Calculated properties

Crystal	Method	Remark	Migration barrier of the pair of substitutional Ti and a vacancy on Al sites (along [1-10]) [eV]	Migration barrier of the pair of substitutional Ti and a vacancy on Al sites (along [33-2]) [eV]
Ti diffusion along the Σ11 (113)[1-10] symmetric tilt grain boundary in fcc Al	RPBE	the same calculation in r2SCAN missed its lab check	1.02	1.53